Boltzmann transport with scattering in proportion to the density of states (r2SCAN's bands fitted to HSE06's, with spin-orbit coupling) predicts that BiInNaSb3 in Pnma (temperature: 600, bands: hse06, doping: 19) has a Seebeck coefficient at 600 K and an electron concentration of 10¹⁹ cm⁻³ (scattering rate proportional to the DOS) of -212 μV/K and a Seebeck coefficient at 600 K and a hole concentration of 10¹⁹ cm⁻³ (scattering rate proportional to the DOS) of 257 μV/K.
Boltzmann transport with scattering in proportion to the density of states (r2SCAN's bands fitted to HSE06's, with spin-orbit coupling) predicts that MoTe2 in P63/mmc (temperature: 600, bands: hse06, doping: 19) has a Seebeck coefficient at 600 K and an electron concentration of 10¹⁹ cm⁻³ (scattering rate proportional to the DOS) of -373 μV/K and a Seebeck coefficient at 600 K and a hole concentration of 10¹⁹ cm⁻³ (scattering rate proportional to the DOS) of 394 μV/K.
Boltzmann transport with scattering in proportion to the density of states (r2SCAN's bands fitted to HSE06's, with spin-orbit coupling) predicts that ZnSb2 in P21/c (temperature: 600, bands: hse06, doping: 19) has a Seebeck coefficient at 600 K and an electron concentration of 10¹⁹ cm⁻³ (scattering rate proportional to the DOS) of -192 μV/K and a Seebeck coefficient at 600 K and a hole concentration of 10¹⁹ cm⁻³ (scattering rate proportional to the DOS) of 278 μV/K.
scattering in proportion to the density of states in r2SCAN with spin-orbit coupling gives ScZnCuTl2Te4 in R3m (temperature: 600, doping: 19) a Seebeck coefficient at 600 K and an electron concentration of 10¹⁹ cm⁻³ (scattering rate proportional to the DOS) of 191 μV/K and a Seebeck coefficient at 600 K and a hole concentration of 10¹⁹ cm⁻³ (scattering rate proportional to the DOS) of 166 μV/K.
Boltzmann transport with scattering in proportion to the density of states (r2SCAN's bands fitted to HSE06's, with spin-orbit coupling) gives InSbSi2Te6 in R3 (temperature: 600, bands: hse06, doping: 19) a Seebeck coefficient at 600 K and an electron concentration of 10¹⁹ cm⁻³ (scattering rate proportional to the DOS) of -335 μV/K and a Seebeck coefficient at 600 K and a hole concentration of 10¹⁹ cm⁻³ (scattering rate proportional to the DOS) of 443 μV/K.
Boltzmann transport with scattering in proportion to the density of states (r2SCAN's bands fitted to HSE06's, with spin-orbit coupling) predicts that Sn2InAuZn2Te8 in P-4 (temperature: 600, bands: hse06, doping: 19) has a Seebeck coefficient at 600 K and an electron concentration of 10¹⁹ cm⁻³ (scattering rate proportional to the DOS) of -294 μV/K and a Seebeck coefficient at 600 K and a hole concentration of 10¹⁹ cm⁻³ (scattering rate proportional to the DOS) of 228 μV/K.
Boltzmann transport with scattering in proportion to the density of states (r2SCAN's bands fitted to HSE06's, with spin-orbit coupling) gives Sn2Bi4Pb5Te11Se2 in P-1 (temperature: 600, bands: hse06, doping: 19) a Seebeck coefficient at 600 K and an electron concentration of 10¹⁹ cm⁻³ (scattering rate proportional to the DOS) of -232 μV/K and a Seebeck coefficient at 600 K and a hole concentration of 10¹⁹ cm⁻³ (scattering rate proportional to the DOS) of 75 μV/K.
Boltzmann transport with scattering in proportion to the density of states (r2SCAN's bands fitted to HSE06's, with spin-orbit coupling) gives In4Te2S in Pnnm (temperature: 600, bands: hse06, doping: 19) a Seebeck coefficient at 600 K and an electron concentration of 10¹⁹ cm⁻³ (scattering rate proportional to the DOS) of -256 μV/K and a Seebeck coefficient at 600 K and a hole concentration of 10¹⁹ cm⁻³ (scattering rate proportional to the DOS) of 282 μV/K.
Boltzmann transport with scattering in proportion to the density of states (r2SCAN's bands fitted to HSE06's, with spin-orbit coupling) predicts that CdAlSbTe in R3m (temperature: 600, bands: hse06, doping: 19) has a Seebeck coefficient at 600 K and an electron concentration of 10¹⁹ cm⁻³ (scattering rate proportional to the DOS) of -72 μV/K and a Seebeck coefficient at 600 K and a hole concentration of 10¹⁹ cm⁻³ (scattering rate proportional to the DOS) of 202 μV/K.
Boltzmann transport with scattering in proportion to the density of states (r2SCAN's bands fitted to HSE06's, with spin-orbit coupling) gives ordered Cs0.5Na0.5SnSb in P3m1 (temperature: 600, bands: hse06, doping: 19) a Seebeck coefficient at 600 K and an electron concentration of 10¹⁹ cm⁻³ (scattering rate proportional to the DOS) of -257 μV/K and a Seebeck coefficient at 600 K and a hole concentration of 10¹⁹ cm⁻³ (scattering rate proportional to the DOS) of 154 μV/K.
Boltzmann transport with scattering in proportion to the density of states (r2SCAN's bands fitted to HSE06's, with spin-orbit coupling) predicts that ScCdCuTl2Te4 in R3m (temperature: 600, bands: hse06, doping: 19) has a Seebeck coefficient at 600 K and an electron concentration of 10¹⁹ cm⁻³ (scattering rate proportional to the DOS) of -425 μV/K and a Seebeck coefficient at 600 K and a hole concentration of 10¹⁹ cm⁻³ (scattering rate proportional to the DOS) of 261 μV/K.
Boltzmann transport with scattering in proportion to the density of states (r2SCAN's bands fitted to HSE06's, with spin-orbit coupling) gives Sr2GeI2 in C2/m (temperature: 600, bands: hse06, doping: 19) a Seebeck coefficient at 600 K and an electron concentration of 10¹⁹ cm⁻³ (scattering rate proportional to the DOS) of -309 μV/K and a Seebeck coefficient at 600 K and a hole concentration of 10¹⁹ cm⁻³ (scattering rate proportional to the DOS) of 307 μV/K.